Calculated properties

Sb4S2SeTe3 (space group Cm, monoclinic), freestanding sheet, 1 layer; HSE06+D3(BJ) (remark: doubtful); valence band maximum below the vacuum level 6.2 eV
perovskite YRuO3(100) surface, 5.8 Å film; GGA-PBEsol (remark: doubtful); valence band maximum below the vacuum level 4.4 eV
cadmium mercury zinc telluride (CdHgZn3Te5) (space group Cm, monoclinic), (010)-oriented surface, 6.6 Å film; HSE; valence band maximum below the vacuum level 5.7 eV
Ga2AlNP2(100) surface (space group I-4m2, tetragonal), 7.3 Å film; GGA-PBEsol; valence band maximum below the vacuum level 5.2 eV
AgBi2S3Cl(010) surface (space group P21/m, monoclinic), 6.0 Å film; GGA-PBEsol; valence band maximum below the vacuum level 5.4 eV
zirconium titanium sulfide (ZrTiS4) (space group P2/m, monoclinic), freestanding sheet, 2 layers; r2SCAN+D3(BJ); valence band maximum below the vacuum level 6.4 eV
CsHSe, slab model of the (100) surface, about 10 Å thick (on the ordered crystal's own axes), with Tl for the outermost Cs; r²SCAN; valence band maximum below the vacuum level 5.2 eV
SrSiV2O8(10-10) surface (space group P-3, trigonal), 9.2 Å film; r²SCAN; valence band maximum below the vacuum level 8.7 eV
cadmium zinc telluride (CdZn2Te3) (space group Imm2, orthorhombic), (010)-oriented surface, 19.7 Å film; r2SCAN+D4; valence band maximum below the vacuum level 5.4 eV
tetragonal double perovskite Ba2YTaO6(100) surface, 11.8 Å film; MS1; valence band maximum below the vacuum level 5.6 eV
WMo4S4Se6, Te substituting for Se (site 1 of 6) in a sheet, 1 in 12; r²SCAN (remark: doubtful); valence band maximum below the vacuum level 5.9 eV
potassium iron molybdenum oxide (KFeMo2O8) (space group P-3m1, trigonal), (10-10)-oriented surface, 4.9 Å film; HSE12 (remark: doubtful: the run may have ended in a false, metastable or unconverged electronic or spin state); valence band maximum below the vacuum level 6.5 eV
barium niobium rhodium oxide (BaNbRhO6) (space group P312, trigonal), (11-20)-oriented surface, 7.9 Å film; DFT-LDA; valence band maximum below the vacuum level 5.8 eV
Ni2Ge3O8(100) surface (space group C2/m, monoclinic), 4.7 Å film; r2SCAN+rVV10; valence band maximum below the vacuum level 5.9 eV
titanium tantalum oxide (TiTaO4) (space group P2/c, monoclinic), (001)-oriented surface, 5.0 Å film; HSE; valence band maximum below the vacuum level 4.4 eV
Cd5STe4(100) surface (space group I-4m2, tetragonal), 9.0 Å film; GGA-PBEsol; valence band maximum below the vacuum level 5.3 eV
vanadium molybdenum tantalum oxide (VMoTaO6) (space group P-421m, tetragonal), (100)-oriented surface, 4.8 Å film; r²SCAN; valence band maximum below the vacuum level 5.4 eV
Sr2Ru3O8 (space group C2/m), (110) surface, 5.4 Å film; r²SCAN; valence band maximum below the vacuum level 3.6 eV
ZnPSeS2, freestanding sheet; r²SCAN; valence band maximum below the vacuum level 6.1 eV
Te2As2S (space group P-1), sheet, 1 layer; DFT-LDA; valence band maximum below the vacuum level 5.2 eV
Tl2HgGeTe4(100) surface (space group I-42m, tetragonal), 8.3 Å film; AM05; valence band maximum below the vacuum level 5.0 eV
Mg8SiSn3, (111) film, about 12 Å thick, with Cd for the outermost Mg; r²SCAN; valence band maximum below the vacuum level 3.8 eV
Sb4STe5, sheet; GGA-PBEsol; valence band maximum below the vacuum level 4.8 eV
CsVSe2 (space group C2/c), (001) surface, 5.3 Å film; GGA-PBEsol; valence band maximum below the vacuum level 4.3 eV
ScSeS(100) surface (space group P-1, triclinic), 11.2 Å film; HSE; valence band maximum below the vacuum level 5.1 eV
Cd2HgSe2Te(11-20) surface (space group P3m1, trigonal), 6.6 Å film; GGA-PBEsol; valence band maximum below the vacuum level 5.3 eV
plutonium iodide (PuI3) (space group Cmcm, orthorhombic), freestanding sheet, 1 layer; MVS; valence band maximum below the vacuum level 6.0 eV
CsK2AsO4(100) surface (space group I-42m, tetragonal), 15.9 Å film; HSE03; valence band maximum below the vacuum level 5.9 eV
zirconium platinum sulfide (ZrPt2S6) (space group C2/m, monoclinic), freestanding sheet, 1 layer; r2SCAN+D3(BJ)+SOC; valence band maximum below the vacuum level 6.3 eV
lithium sulfide (Li2S) (space group Pnma, orthorhombic), (010)-oriented surface, 5.6 Å film; rSCAN; valence band maximum below the vacuum level 5.5 eV
potassium sodium copper telluride (KNaCu2Te2) (space group P-3m1, trigonal), (11-20)-oriented surface, 8.8 Å film; GGA-PBEsol; valence band maximum below the vacuum level 4.2 eV
KLi2AsBr6 (space group R-3), (11-20) surface, 13.4 Å film; r²SCAN; valence band maximum below the vacuum level 6.9 eV